Q: What does PBEsol+DMFT at 600 K with a fixed double counting give for TaVMn (space group Amm2, #38) (double counting: fixed, kelvin: 600)?
A: The magnetic-ion share of the DMFT DOS at the gap edge where that share is smaller (0 if gapless or if a wide band sets the gap) is 0.0 % and the average long-lived magnetic moment of the Mn atoms from DMFT is 0.7 Bohr magnetons.